Within r²SCAN, FeMoTa4 (P4/mmm, no. 123) is found to have a crystal density of 14.80 g/cm^3, an energy relative to competing phases of 17 meV/atom, a cohesive energy of 7.12 eV/atom and a total density of states (TDOS) at EF of 0.57 per eV per atom.